Calculated properties

Within RPA@r²SCAN, Ti2Sn (space group P6_3/mmc) (remark: doubtful: it includes the strain energy of another functional's geometry) is found to have an enthalpy of formation of -0.38 eV/atom.
MgPb4SSe4 (space group I4/m) was studied in PET-OMAD-S (machine-learned potential), where its lowest ω_opt(Γ) (< 0 if imaginary) equals -139.3 cm-1.
Within rev-vdW-DF2, VHfTaS6 (space group R3) is found to have a net spin moment of 0.20 μB/atom.
Zr5Ru4Co (space group P4/mmm) was studied in PET-MAD-S 1.6 (machine-learned potential), where its V/N equals 17.2 Å3/atom.